formula	space group	system	functional	remark	result
C	No. 227	substitutional hydrogen	r2SCAN with HSE06 band edges	such peaks were too low in GaN; this method missed its lab check on levels	emission peak energy for radiative electron capture in charge state 0 2.63 eV
the gas-phase silylation TaCl5 + SiH2Cl2 → Ta(SiHCl2)Cl4 + HCl	-	-	transition-state theory with Eckart tunneling on PBE0-D3(BJ)//ωB97X-D3(BJ)	not checked against measurements	log10(k∞/cm³ molecule⁻¹ s⁻¹) at 100 °C -33.0; log10(k∞/cm³ molecule⁻¹ s⁻¹) at 200 °C -29.1; log10(k∞/cm³ molecule⁻¹ s⁻¹) at 300 °C -26.5; log10(k∞/cm³ molecule⁻¹ s⁻¹) at 400 °C -24.6
pristine W(110)	-	reaction C2H3O2* + H2 → AcOH + H* at a full inhibitor layer of acetic acid (bound by AcOH → C2H3O2* + ½ H2; 7.4 per nm²), cell footprint 1.48 nm², gas pressure set to 10 Pa	transition-state theory on r2SCAN+rVV10	this method missed its lab check on layers' densities and losses; the loss may only thin the layer	log10(r_net / s⁻¹) per site at 150 °C, competing reactions neglected -17.1; log10(r_net / s⁻¹) per site at 250 °C, competing reactions neglected -13.2; log10(r_net / s⁻¹) per site at 350 °C, competing reactions neglected -10.5; log10(r_net / s⁻¹) per site at 450 °C, competing reactions neglected -8.6
w-AlN	-	aluminum-site arsenic, charge -2, atom: N with 3 Al at 1.84 to 1.88 Å and 1 As at 2.02 Å, 2.0 Å from the defect	r²SCAN	-	ground-state partial charge on nitrogen from Bader analysis -2.12 e; N Bader charge variation ΔQ with respect to the perfect lattice 0.28 e
amorphous InGaZnO_x (In/Ga/Zn molar ratio 1/3/2)	-	Zn atom (bonded to 4 O; 2.52 Å from the defect) at interstitial H (charge -1; as H on metal; nearest metals Ga at 1.5 Å, Zn at 2.5 Å, In at 2.5 Å, Ga at 3.0 Å and Zn at 3.4 Å)	HSE06 on r2SCAN geometries	such values missed their lab check; a learned potential made the glass; usually not the lowest form at this charge	QCC C_Q for Zn-67 -9.8 MHz
cyclo[C(CH(CH₂)(CH₃))CHCHC(CH₃)CHCH](ads) → cyclo[C(C(CH₂)(CH₃))CHCHC(CH₃)CHCH](ads) + H(ads) on Ru(10-15)	-	-	rev-vdW-DF2	this method missed its lab check	barrier height from the adsorbed reactant to the transition state 0.33 eV
AlNi	No. 221	rhodium diffusion via vacancies, occupying the Ni lattice site, associated with a missing Ni atom	r²SCAN	-	local magnetic moment on Rh in the transition state 0.0 Bohr magnetons; saddle-point relaxation volume 5.9 Å^3; nearest rhodium-aluminum distance at the transition state 2.31 Å
Sn_Se point defect in suspended monolayer 1T-SnSe₂	-	-	HSE	such sites, shapes and spins missed their lab check	net spin magnetic moment (q = +2) 0.0 Bohr magnetons; net spin magnetic moment (q = +1) 1 Bohr magnetons; net spin magnetic moment (q = 0) 0.0 Bohr magnetons; net spin magnetic moment (q = -1) 1 Bohr magnetons; net spin magnetic moment (q = -2) 0.0 Bohr magnetons